Calculated properties

MnLaOTe2 (C2/m), T/K = 300 | r²SCAN (remark: metallic, and in good metals electrons carry most of the heat; the lattice part leaves out scattering by electrons, so may be too high) | lattice thermal conductivity along the a axis within a single 100 nm grain 1.3 W m⁻¹ K⁻¹ | b-axis κph within one 100 nm crystallite 2.8 W m⁻¹ K⁻¹ | lattice thermal conductivity along the c axis within a single 100 nm grain 0.95 W m⁻¹ K⁻¹
SrSi7P10 (P1), electrons | r2SCAN+SOC (remark: The undoped crystal's own electrons and holes change the coefficient by 10 μV/K or more up to 10¹⁸ per cm³ at 900 K, and the second set's often at heavier doping and lower temperature too. Those values hang on the gap, and on giving electrons and holes the same relaxation time. r2SCAN usually makes a gap too narrow. HSE06 gives these bands a gap of 1.36 eV) | Seebeck coefficient α for a doping density of 1e+18/cm³ at 300 K -424 μV/K | Seebeck coefficient α for a doping density of 1e+19/cm³ at 300 K -236 μV/K | Seebeck coefficient α for a doping density of 1e+20/cm³ at 300 K -110 μV/K | Seebeck coefficient α for a doping density of 1e+21/cm³ at 300 K -38 μV/K
AlInMgF6 (P312) | r²SCAN | second-order elastic constant C11 90.9 GPa | second-order elastic constant C12 44.0 GPa | second-order elastic constant C13 25.4 GPa | second-order elastic constant C33 52.3 GPa | second-order elastic constant C44 10.2 GPa | second-order elastic constant C15 3.6 GPa
MgC2S2O6F6 (R-3), holes | r2SCAN+SOC (remark: The holes are so heavy that they may hop rather than move in bands, which the calculation assumes) | Seebeck coefficient α for a doping density of 1e+18/cm³ at 600 K 879 μV/K | Seebeck coefficient α for a doping density of 1e+19/cm³ at 600 K 680 μV/K | Seebeck coefficient α for a doping density of 1e+20/cm³ at 600 K 482 μV/K | Seebeck coefficient α for a doping density of 1e+21/cm³ at 600 K 281 μV/K
NbScO4 (Pnc2), T/K = 600 | r²SCAN | cubic anharmonic force as a percentage of the harmonic force at classical thermal displacements 20 | percentage of the inverse lifetime of heat-carrying phonons due to four-phonon collisions 6 | percentage of κ_lat carried by phonon coherences 20
Ag2ScAlO4 (P-3m1) | r²SCAN | r.m.s. amplitude of thermal vibration of Ag along the c-axis at T = 298 K 0.067 Å | root mean square atomic displacement (Ag, ⊥ c, 298 K) 0.103 Å | r.m.s. amplitude of thermal vibration of Sc along the c-axis at T = 298 K 0.094 Å | root mean square atomic displacement (Sc, ⊥ c, 298 K) 0.060 Å | r.m.s. amplitude of thermal vibration of Al along the c-axis at T = 298 K 0.071 Å | root mean square atomic displacement (Al, ⊥ c, 298 K) 0.070 Å
La3Mo2O10 (P1) | r2SCAN+U | energy above hull (E_hull) 47 meV per atom | density ρ 5.93 g cm⁻³
ZrHfMg2N4 (P2/m), T/K = 300 | r²SCAN | median mean free path of heat carriers 45 nm | median group velocity of heat-carrying phonons 4.0 km s⁻¹ | median lifetime of heat-carrying phonons 10 ps